a collision-limit estimate on ωB97M(2)//PBE0-D3(BJ) gives the gas-phase reaction LaCl3(NCMe) → LaCl3 + MeCN (NCMe: acetonitrile) (remark: not checked against measurements) an upper-limit estimate of log10(k_∞ / s⁻¹) at T = 400 °C of 8.6. a collision-limit estimate on ωB97M(2)//PBE0-D3(BJ) gives the gas-phase reaction ReMe(CO)5 → ReMe(CO)4 + CO (remark: not checked against measurements) an upper-limit estimate of log10(k_∞ / s⁻¹) at T = 200 °C of 0.2, an upper-limit estimate of log10(k_∞ / s⁻¹) at T = 300 °C of 3.4 and an upper-limit estimate of log10(k_∞ / s⁻¹) at T = 400 °C of 5.6. a collision-limit estimate on r2SCAN-D4//PBE0-D3(BJ) gives the gas-phase reaction GaMe2(GeH3) → GaMe2 + GeH3 (remark: not checked against measurements) an upper-limit estimate of log10(k_∞ / s⁻¹) at T = 200 °C of -12.1, an upper-limit estimate of log10(k_∞ / s⁻¹) at T = 300 °C of -7.0 and an upper-limit estimate of log10(k_∞ / s⁻¹) at T = 400 °C of -3.4. a collision-limit estimate on ωB97M(2)//PBE0-D3(BJ) gives the gas-phase reaction Ti(NHtBu)(OMe)3 → Ti(OMe)3 + NHtBu (remark: not checked against measurements) an upper-limit estimate of log10(k_∞ / s⁻¹) at T = 200 °C of -15.3, an upper-limit estimate of log10(k_∞ / s⁻¹) at T = 300 °C of -9.0 and an upper-limit estimate of log10(k_∞ / s⁻¹) at T = 400 °C of -4.6. a collision-limit estimate on CCSD(T)//PBE0-D3(BJ) predicts that the gas-phase reaction ZrCpCl3 → ZrCpCl2 + Cl (remark: not checked against measurements) has an upper-limit estimate of log10(k_∞ / s⁻¹) at T = 200 °C of -33.2, an upper-limit estimate of log10(k_∞ / s⁻¹) at T = 300 °C of -24.5 and an upper-limit estimate of log10(k_∞ / s⁻¹) at T = 400 °C of -18.4. a collision-limit estimate on PBE0-D3(BJ) gives the gas-phase reaction Cr(CO)5(CNMe) → Cr(CO)4(CNMe) + CO (CNMe: methyl isocyanide) (remark: not checked against measurements) an upper-limit estimate of log10(k_∞ / s⁻¹) at T = 200 °C of -1.4, an upper-limit estimate of log10(k_∞ / s⁻¹) at T = 300 °C of 2.1 and an upper-limit estimate of log10(k_∞ / s⁻¹) at T = 400 °C of 4.6. a collision-limit estimate on ωB97M(2)//PBE0-D3(BJ) predicts that the gas-phase reaction Hf(NH2)(OMe)3 → Hf(OMe)3 + NH2 (remark: not checked against measurements) has an upper-limit estimate of log10(k_∞ / s⁻¹) at T = 200 °C of -28.9, an upper-limit estimate of log10(k_∞ / s⁻¹) at T = 300 °C of -20.7 and an upper-limit estimate of log10(k_∞ / s⁻¹) at T = 400 °C of -14.9. a collision-limit estimate on CCSD(T)//PBE0-D3(BJ) predicts that the gas-phase reaction Ni(PF3)3 → Ni(PF3)2 + PF3 (remark: not checked against measurements) has an upper-limit estimate of log10(k_∞ / s⁻¹) at T = 200 °C of 1.7, an upper-limit estimate of log10(k_∞ / s⁻¹) at T = 300 °C of 4.7 and an upper-limit estimate of log10(k_∞ / s⁻¹) at T = 400 °C of 6.8. a collision-limit estimate on CCSD(T)//PBE0-D3(BJ) predicts that the gas-phase reaction Hf(nPr)(OMe)3 → Hf(OMe)3 + nPr (remark: not checked against measurements) has an upper-limit estimate of log10(k_∞ / s⁻¹) at T = 200 °C of -13.0, an upper-limit estimate of log10(k_∞ / s⁻¹) at T = 300 °C of -7.1 and an upper-limit estimate of log10(k_∞ / s⁻¹) at T = 400 °C of -3.0. a collision-limit estimate on ωB97M-V//PBE0-D3(BJ) predicts that the gas-phase reaction CuCp(NH3) → CuCp + NH3 (remark: not checked against measurements) has an upper-limit estimate of log10(k_∞ / s⁻¹) at T = 200 °C of 1.4, an upper-limit estimate of log10(k_∞ / s⁻¹) at T = 300 °C of 4.1 and an upper-limit estimate of log10(k_∞ / s⁻¹) at T = 400 °C of 6.0. a collision-limit estimate on ωB97M(2)//PBE0-D3(BJ) predicts that the gas-phase reaction SnH3Ph → SnH3 + Ph (remark: not checked against measurements) has an upper-limit estimate of log10(k_∞ / s⁻¹) at T = 200 °C of -18.3, an upper-limit estimate of log10(k_∞ / s⁻¹) at T = 300 °C of -12.0 and an upper-limit estimate of log10(k_∞ / s⁻¹) at T = 400 °C of -7.5. a collision-limit estimate on r2SCAN-D4//PBE0-D3(BJ) gives the gas-phase reaction TiBr(OMe)3 → Ti(OMe)3 + Br (remark: not checked against measurements) an upper-limit estimate of log10(k_∞ / s⁻¹) at T = 200 °C of -24.2, an upper-limit estimate of log10(k_∞ / s⁻¹) at T = 300 °C of -16.9 and an upper-limit estimate of log10(k_∞ / s⁻¹) at T = 400 °C of -11.8. a collision-limit estimate on ωB97M-V//PBE0-D3(BJ) predicts that the gas-phase reaction In(CF3)Cl2 → In(CF3)Cl + Cl (remark: not checked against measurements) has an upper-limit estimate of log10(k_∞ / s⁻¹) at T = 200 °C of -23.6, an upper-limit estimate of log10(k_∞ / s⁻¹) at T = 300 °C of -16.4 and an upper-limit estimate of log10(k_∞ / s⁻¹) at T = 400 °C of -11.4. a collision-limit estimate on r2SCAN-D4//PBE0-D3(BJ) gives the gas-phase reaction Ga(GeH3)Cl2 → GaCl2 + GeH3 (remark: not checked against measurements) an upper-limit estimate of log10(k_∞ / s⁻¹) at T = 400 °C of -2.4. a collision-limit estimate on ωB97M(2)//PBE0-D3(BJ) predicts that the gas-phase reaction Zr(iPr)(OMe)3 → Zr(OMe)3 + iPr (remark: not checked against measurements) has an upper-limit estimate of log10(k_∞ / s⁻¹) at T = 400 °C of -0.3. a collision-limit estimate on CCSD(T)//PBE0-D3(BJ) gives the gas-phase reaction TaF5(AsH3) → TaF5 + AsH3 (remark: not checked against measurements) an upper-limit estimate of log10(k_∞ / s⁻¹) at T = 200 °C of 12.2 and an upper-limit estimate of log10(k_∞ / s⁻¹) at T = 300 °C of 13.0.